Simulation summary

crystal, case, method, remark, result
amorphous In-Ga oxide (In:Ga = 2:1), "In atom (bonded to 5 O at 2.00 to 2.18 Å) (the lower in coupling of 2 such), defect-free, quenched sample 8", r2SCAN with semicore states, "such values missed their lab check, which had only other elements; a learned potential made the glass", ¹¹⁵In nuclear quadrupole coupling constant (C_Q) 148 MHz
amorphous In-Ga-Zn-O (In:Ga:Zn = 3:2:1), "In atom (neighbours O at 2.12, 2.13, 2.13, 2.17 and 2.18 Å; nearest metal Zn at 2.99 Å; 2.37 Å from the defect) at an O vacancy (charge +2; the missing O was bonded to 2 In and 1 Ga; nearest metals Ga at 2.1 Å, In at 2.4 Å, In at 2.4 Å, In at 3.5 Å and Ga at 3.7 Å)", r²SCAN, "such values missed their lab check, which had only other elements; a learned potential made the glass", ¹¹⁵In nuclear quadrupole coupling constant (C_Q) 184 MHz; EFG tensor asymmetry 0.66
amorphous In-Zn oxide (In:Zn = 2:1), "In atom (bonded to 5 O at 2.08 to 2.25 Å), defect-free, quenched sample 6", LAK on r2SCAN geometries, "such values missed their lab check, which had only other elements; a learned potential made the glass; the sign means little, as η is near 1", ¹¹⁵In nuclear quadrupole coupling constant (C_Q) 218 MHz
amorphous InGaO_x (In/Ga = 3/1), "In atom (bonded to 4 O; 3.67 Å from the defect) at an O vacancy (charge 0; the missing O was bonded to 3 In and 1 Ga; nearest metals In at 1.7 Å, In at 2.0 Å, Ga at 2.4 Å, In at 2.7 Å and In at 3.6 Å)", r²SCAN, "such values missed their lab check, which had only other elements; a learned potential made the glass", ¹¹⁵In nuclear quadrupole coupling constant (C_Q) 199 MHz; EFG tensor asymmetry 0.85
amorphous In-Ga-Zn-O (In:Ga:Zn = 3:1:1), "In atom (bonded to 5 O at 2.06 to 2.29 Å), defect-free, quenched sample 6", r2SCAN with semicore states, "such values missed their lab check, which had only other elements; a learned potential made the glass", ¹¹⁵In nuclear quadrupole coupling constant (C_Q) 177 MHz